Formula; Symmetry; Case; Method; Remark; Result
monoclinic ordered Ba0.5Sr0.5Sb2; Pm; superlattice with a 1 + 1 repeat; r²SCAN; -; density of states within about 0.4 eV of the Fermi level 0.173 states/eV per atom
tetragonal ordered Mo0.5W0.5; P4/nmm; superlattice with a 4 + 4 repeat; GGA-PBEsol; -; "density of states within about 0.4 eV of the Fermi level 0.585 states/eV per atom; Poisson's ratio (Hill average) 0.305; longitudinal speed of sound in a polycrystal 5.678 km/s; transverse speed of sound in a polycrystal 3.006 km/s; elastic Debye temperature 401.2 K"
hexagonal rhenium ditelluride; P63/mmc; -; DFT-LDA; -; density of states within about 0.4 eV of the Fermi level 0.757 states/eV per atom
cubic Cd6Zr; Fm-3m; -; r2SCAN+rVV10+SOC; -; density of states within about 0.4 eV of the Fermi level 0.755 states/eV per atom
LaIrPdSb2; P4/nmm; -; mTASK; -; density of states within about 0.4 eV of the Fermi level 0.362 states/eV per atom
monoclinic CoMnTi2W4; P21/m; superlattice with a 2 + 2 repeat; GGA-PBEsol; -; "density of states within about 0.4 eV of the Fermi level 0.755 states/eV per atom; spin polarisation near the Fermi level 6.59 %; largest spin moment on one atom 0.896 μB"
tetragonal PbPdPtYb; P4/mmm; superlattice with a 3 + 3 repeat; GGA-PBEsol; doubtful: two programs disagree under PBEsol; density of states within about 0.4 eV of the Fermi level 0.493 states/eV per atom
tetragonal LuSe2; P4/nmm; -; DFT-LDA; -; density of states within about 0.4 eV of the Fermi level 0.152 states/eV per atom
tetragonal AlPd2; I4/mcm; -; r²SCAN; -; density of states within about 0.4 eV of the Fermi level 0.348 states/eV per atom
orthorhombic tin antimonide; Pmna; superlattice with a 4 + 4 repeat; GGA-PBEsol; -; density of states within about 0.4 eV of the Fermi level 0.483 states/eV per atom
SrPtSi2Ge; I4mm; -; HSEsol; -; density of states within about 0.4 eV of the Fermi level 0.241 states/eV per atom
monoclinic Ba3Ca3S5; Cm; superlattice with a 1 + 1 repeat; r²SCAN; -; density of states within about 0.4 eV of the Fermi level 0.337 states/eV per atom